DFT results

PBE+D3(BJ) predicts that the neutral Se vacancy (VSe) in MoNbS2Se2 in P-6m2, #187 (supercell of 24 atoms) has an electronic DOS in a window of about ±0.4 eV centered on the Fermi energy of 0.319 states/eV per atom.
PBE predicts that α-sodium metavanadate(001) in C2/c, #15 (film 5.6 angstroms in thickness) has a CBM depth below vacuum of 4.17 eV.
r2SCANh gives Cd3SeS2 in Imm2, #44 (remark: doubtful: it includes the strain energy of another functional's geometry) an enthalpy of mixing ΔH_mix from the F-43m end members CdSe and CdS of 3.149 meV/atom.
PBE0@PBE gives a free-standing 2D crystal of tin disulfide (SnS2) a CBM depth below vacuum of 4.67 eV.
PBE gives the (100) surface of VNbS4 in Cmmm (8.2 Å film) an electron work function of 5.19 eV.
PBE gives TiSnO4(100) in I-4m2, #119 (film 3.9 angstroms in thickness) an average nearest-neighbor distance ⟨dNN⟩ of 1.914 angstrom, a geometric slab thickness excluding atomic radii of 3.074 angstrom and a closest atom–atom distance of 1.782 angstrom.
PBEsol gives GaAlS3(010) in Cm, #8 (film 5.4 angstroms in thickness) a valence band maximum below the vacuum level of 5.94 eV.
PBE predicts that a sheet of TiSnS4 in P2/m (1 layer) has an electronic DOS in a window of about ±0.2 eV centered on the Fermi energy of 0.131 states/eV per atom.
PBEsol gives rutile-type zirconia(100) in P42/mnm, #136 (film 9.7 angstroms in thickness) a valence band maximum below the vacuum level of 7.60 eV.
r2SCAN predicts that an In dopant on a Sn site (InSn) (next to 3 Ge and 1 Si) in Sn2SiGe3 in P3m1, #156 (1 of 8 replaced) has an energy of substitution of 0.25 eV.
HSE06 gives BeZnGe2As2P2 in C2, #5 (remark: doubtful: it includes the strain energy of another functional's geometry) an enthalpy of mixing ΔH_mix from the I212121 end members ZnGeAsP and BeGeAsP of 11.32 meV/atom.
PBEsol predicts that neutral antisite Ge on the Hf sublattice (GeHf) (site 2 of 2) in Hf2GeSiO8 in I-4, #82 (24 atoms per supercell, pure elements as reference) (remark: doubtful) has a defect formation enthalpy ΔHf of 7.82 eV.